Computed values

According to HISS, C on O's site near the interface of amorphous Al2O3 on amorphous InGaZnO4 (1.2 Å into the amorphous InGaZnO4 from interface 1) (remark: one site in one model; the glass itself may hold the carrier; includes a wider rearrangement of the stack; an unsure charge correction; its depth differs with its charge; the same calculation in HSE06 missed its lab check) has a (+6/+4) charge transition level above the VBM of amorphous InGaZnO4 of 3.09 eV.
According to TASK, C replacing O near the amorphous SiO2/amorphous InGaZnO4 interface (structural model 2) (1.7 Å from interface 1 on the amorphous SiO2 side) (remark: one site in one model; includes a wider rearrangement of the stack; an unsure charge correction; the same calculation in HSE06 missed its lab check) has a (+4/+1) charge transition level above the VBM of amorphous InGaZnO4 of 1.05 eV.
According to TASK, Zn_Hf point defect close to the interface of amorphous HfO2 on amorphous InGaZnO4 (0.5 Å from interface 2 in a-HfO2, coordinated by 8 O) (remark: one site in one model; the glass itself may hold the carrier; involves a charge at which the stack's own anions bond to each other; not converged with the cell's size; the same calculation in HSE06 missed its lab check) has a (0/-2) charge transition level above the VBM of amorphous InGaZnO4 of 0.79 eV.